## L21 MnCo2Ge, +1.6% [111] uniaxial strain
DFT-r2SCAN results
length of lattice vector a: 5.703 angstrom
density: 8.793 g cm⁻³
average nearest-neighbour interatomic distance: 2.458 angstrom
shortest bond length from Mn to its first coordination sphere: 2.460 angstrom
distance from Mn to its farthest first-shell neighbor: 2.497 angstrom
average Poisson strain: -0.348 %
measured: unstrained MnCo2Ge (L2_1, Fm-3m): a = 5.75 Å

## trigonal ZrPtSe2Te2 [P3m1], +0.75% [11-20] uniaxial strain
r2SCAN+D3(BJ) results
length of lattice vector a: 3.871 angstrom
unit-cell parameter c: 11.87 angstrom
density: 7.504 g cm⁻³
average nearest-neighbour interatomic distance: 2.676 angstrom
shortest bond length from Se to its first coordination sphere: 2.571 angstrom
distance from Se to its farthest first-shell neighbor: 2.697 angstrom